Calculated properties

Compound & System & Theory & Remark & Result \\
\hline
non-crystalline In–Ga–Zn oxide with [In]:[Ga]:[Zn] = 3:1:1 & In atom (bonded to 7 O; 3.98 Å from the defect) at an O vacancy holding one H (charge -1; as H on metal; the missing O was bonded to 2 In and 2 Zn; nearest metals Zn at 1.9 Å, In at 2.2 Å, In at 2.3 Å, Zn at 2.3 Å and Zn at 3.0 Å) & HSE06 on r2SCAN geometries & such values missed their lab check, which had only other elements; a learned potential made the glass; it may ionize in a larger cell; metals trap two of the electrons, and in HSE06 such forms are almost never as stable as charge +1; the sign means little, as η is near 1 & quadrupole coupling C_Q of ¹¹⁵In -153 MHz \\
amorphous In-Zn-O with In:Zn = 2:1 & In atom (bonded to 5 O; 3.14 Å from the defect) at interstitial H (charge +1; as a hydroxyl; nearest metals In at 2.6 Å, In at 2.7 Å, In at 3.0 Å, In at 3.1 Å and In at 3.1 Å) & DFT (r2SCAN) & such values missed their lab check, which had only other elements; a learned potential made the glass; includes a lasting rearrangement of the glass & quadrupole coupling C_Q of ¹¹⁵In 384 MHz; field-gradient asymmetry η 0.38 \\
non-crystalline In–Ga–Zn oxide with [In]:[Ga]:[Zn] = 3:2:1 & In atom (bonded to 4 O and 1 H; to 6 O without the defect; 1.88 Å from the defect) at an O vacancy holding two H (charge 0; as two H on metals; the missing O was bonded to 3 In and 1 Ga; nearest metals In at 2.1 Å, Ga at 2.2 Å, In at 2.4 Å, In at 2.4 Å and Ga at 3.7 Å) & HSE06 on r2SCAN geometries & such values missed their lab check, which had only other elements; a learned potential made the glass & quadrupole coupling C_Q of ¹¹⁵In 357 MHz \\
amorphous In-Zn-O with In:Zn = 5:1 & In atom (bonded to 5 O; 3.85 Å from the defect) at an O vacancy (charge +2; the missing O was bonded to 1 In and 2 Zn; nearest metals In at 2.2 Å, Zn at 2.3 Å, Zn at 2.5 Å, In at 3.2 Å and In at 3.7 Å) & HSE06 on r2SCAN geometries & such values missed their lab check, which had only other elements; a learned potential made the glass & quadrupole coupling C_Q of ¹¹⁵In 210 MHz \\
amorphous In-Ga-O with In:Ga = 1:2 & In atom (bonded to 5 O; 3.69 Å from the defect) at an O vacancy holding two H (charge +2; as one H on metal and a hydroxyl; the missing O was bonded to 3 Ga; nearest metals Ga at 2.0 Å, Ga at 2.1 Å, Ga at 2.3 Å, Ga at 2.8 Å and Ga at 3.1 Å) & DFT (r2SCAN) & such values missed their lab check, which had only other elements; a learned potential made the glass & quadrupole coupling C_Q of ¹¹⁵In 114 MHz; field-gradient asymmetry η 0.74 \\
amorphous In-Ga-O with In:Ga = 3:1 & In atom (bonded to 6 O at 2.10 to 2.27 Å), quenched, defect-free, sample ID 7 & r2SCAN with semicore states & such values missed their lab check, which had only other elements; a learned potential made the glass; the sign means little, as η is near 1 & quadrupole coupling C_Q of ¹¹⁵In 183 MHz \\
amorphous In-Ga-O with In:Ga = 2:1 & In atom (bonded to 6 O; 2.82 Å from the defect) at interstitial H (charge -1; as a hydroxyl; nearest metals In at 2.8 Å, In at 2.8 Å, In at 3.0 Å, In at 3.0 Å and In at 3.2 Å) & LAK on r2SCAN geometries & such values missed their lab check, which had only other elements; a learned potential made the glass; metals trap two of the electrons, and in HSE06 such forms are almost never as stable as charge +1; includes a lasting rearrangement of the glass & quadrupole coupling C_Q of ¹¹⁵In 166 MHz \\
amorphous In-Ga-Zn oxide (In:Ga:Zn = 2:3:1) & In atom (bonded to 4 O at 2.05 to 2.14 Å), defect-free, quenched sample 3 & LAK on r2SCAN geometries & such values missed their lab check, which had only other elements; a learned potential made the glass; the sign means little, as η is near 1 & quadrupole coupling C_Q of ¹¹⁵In -261 MHz \\